{"compound": "BaCuBiTe3", "space_group": "P-1, No. 2", "system": "neutral Bi vacancy, 36 atoms per supercell, pure elements as reference", "method": "r²SCAN+D3(BJ)-ATM", "remark": "doubtful: it includes the strain energy of another functional's geometry", "formation energy [eV]": 2.01}
{"compound": "SnSi5C3Ge3", "space_group": "Pmm2, No. 25", "system": "neutral C vacancy (site 3 of 3), 48 atoms per supercell, pure elements as reference", "method": "PET-MAD-S 1.6 (machine-learned potential)", "formation energy [eV]": 1.16}
{"compound": "SrCo2Ga5", "space_group": "Immm, No. 71", "system": "neutral antisite Co on the Ga sublattice (8-fold site), 32 atoms per supercell, pure elements as reference", "method": "DFT (PBEsol)", "formation energy [eV]": 1.40}
{"compound": "Ca2Cu4ZnSi3", "space_group": "P-4m2, No. 115", "system": "neutral Si vacancy (4-fold site), 30 atoms per supercell, pure elements as reference", "method": "N12", "remark": "doubtful: it includes the strain energy of another functional's geometry", "formation energy [eV]": 2.10}
{"compound": "Ti3PtC2", "space_group": "P63/mmc, No. 194", "system": "neutral Pt vacancy, 48 atoms per supercell, pure elements as reference", "method": "DFT (PBEsol)", "formation energy [eV]": 2.37}
{"compound": "MgScS2", "space_group": "R-3m, No. 166", "system": "neutral Mg vacancy, 28 atoms per supercell, pure elements as reference", "method": "DFT (PBEsol)", "formation energy [eV]": 0.02}
{"compound": "Ni3Cu4", "space_group": "I4/mmm, No. 139", "system": "neutral Cu vacancy (site 2 of 2), 35-atom supercell, Ni-rich conditions", "method": "r2SCAN meta-GGA", "formation energy [eV]": 1.45}
{"compound": "ordered W0.5Mo0.5Rh", "space_group": "I4/mmm, No. 139", "system": "neutral antisite Mo on the W sublattice, 32 atoms per supercell, pure elements as reference", "method": "TM", "remark": "doubtful: it includes the strain energy of another functional's geometry", "formation energy [eV]": -0.05}
{"compound": "CaSnN2", "space_group": "I-42d", "system": "neutral Ca interstitial, 32-atom cell, from the pure elements", "method": "MS0", "remark": "doubtful: it includes the strain energy of another functional's geometry", "formation energy [eV]": 2.51}
{"compound": "IrNiCu2Al4", "space_group": "Cmm2, No. 35", "system": "neutral antisite Cu on the Al sublattice (site 2 of 3), 32 atoms per supercell, pure elements as reference", "method": "r2SCAN meta-GGA", "formation energy [eV]": 0.30}
{"compound": "Hf2Pt9Pd", "space_group": "P4/mmm", "system": "neutral Pt vacancy (site 3 of 4), 24-atom cell, from the pure elements", "method": "DFT (PBEsol)", "remark": "doubtful", "formation energy [eV]": 2.15}
{"compound": "NbWS2Se2", "space_group": "Cm, No. 8", "system": "neutral antisite S on the Se sublattice (site 1 of 4), 24 atoms per supercell, pure elements as reference", "method": "PET-MAD-S 1.6 (machine-learned potential)", "remark": "doubtful: it includes the strain energy of another functional's geometry", "formation energy [eV]": -0.42}